| formula | system | theory | remark | Fermi level position with respect to the VBM for 3×10¹³ holes/cm² [meV] | Fermi level position with respect to the VBM for 1×10¹³ holes/cm² [meV] | Fermi level position with respect to the VBM for 0.3×10¹³ holes/cm² [meV] | EF − EC at n = 0.3×10¹³ cm⁻² [meV] | EF − EC at n = 1×10¹³ cm⁻² [meV] | EF − EC at n = 3×10¹³ cm⁻² [meV] |
|---|---|---|---|---|---|---|---|---|---|
| α-In2Se3/α-In2Se3 bilayer (top layer fourfold side up, bottom layer fourfold side down, stacking AbBcA BaCcB) | sites lettered from the bottom, anions in capitals, doped by two symmetric gates, carriers at 300 K, atoms held fixed | DFT (LDA) | not checked against measurements; rough if the carriers fill a light pocket | 34 | 66 | 98 | 74 | 155 | 395 |
| a 3-layer stack of MoSe2 in AbA CaC AbA stacking | sites lettered from the bottom, anions in capitals, doped by two symmetric gates, carriers at 300 K, atoms held fixed | r2SCAN+rVV10 | not checked against measurements; rough if the carriers fill a light pocket | -66 | -9 | 31 | -72 | -39 | -7 |
| untwisted double-layer MoS2 with staggered AbA BcB stacking order | sites lettered from the bottom, anions in capitals, doped by two symmetric gates, carriers at 300 K, atoms held fixed | rev-vdW-DF2 with spin-orbit coupling | not checked against measurements; rough if the carriers fill a light pocket | -65 | -7 | 33 | -65 | -31 | 4 |
| AbA/CaC/AbA-stacked 3-layer WS2 | sites lettered from the bottom, anions in capitals, doped by two symmetric gates, carriers at 300 K, atoms held fixed | DFT (LDA) | not checked against measurements; rough if the carriers fill a light pocket | -100 | -24 | 20 | -72 | -39 | -3 |
| 3-layer stack of InSe in AbbA CaaC AbbA stacking | sites lettered from the bottom, anions in capitals, doped by two symmetric gates, carriers at 300 K, atoms held fixed | r2SCAN+rVV10 | not checked against measurements; rough if the carriers fill a light pocket | 10 | 47 | 80 | 52 | 128 | 362 |
| parallel-stacked MoSe2-on-WSe2 heterobilayer in the AbA CaC configuration | sites lettered from the bottom, anions in capitals, strained to a common lattice, doped by two symmetric gates, carriers at 300 K, atoms held fixed | rev-vdW-DF2 | not checked against measurements; rough if the carriers fill a light pocket | -39 | 8 | 45 | -72 | -39 | -4 |